Computed values

Formula	Symmetry	Functional	Result
PdF<sub>3</sub>	R-3c, rhombohedral	r2SCAN	Pd 4d partial density of states at the Fermi level per eV per Pd atom 0.33; F 2p partial density of states at the Fermi level per eV per F atom 0.081
ScAg5Zn2	Amm2	r2SCAN	ε<sub>2</sub> at 3 eV excluding the intraband (Drude) term 12; ε<sub>2</sub> at 5 eV excluding the intraband (Drude) term 4.6